First-principles data

compound  symmetry  theory  formation energy [eV per atom]
orthorhombic Li2CdSiSe2Te2  Fmm2  r2SCAN+D3(BJ)  -0.78
hexagonal ordered Hf0.5Zr0.5B2  P6/mmm  PET-OMAD-S (machine-learned potential)  -1.07
hexagonal HfAuAl  P-6m2  r2SCAN+rVV10  -0.60
monoclinic ordered Sn0.25Si0.75  C2/m  MACE-MPA-0 (machine-learned potential)  0.11
orthorhombic TaMoCoPt  Pmmm  DFT-LDA  -0.34
trigonal Sc2O2Se  P-3m1  DFT-LDA  -3.25
rhombohedral CdHg2Mn2O5  R3m  DFT (PBEsol)  -0.82
Ca2Zn2GeSn  P-6m2  r2SCAN meta-GGA  -0.57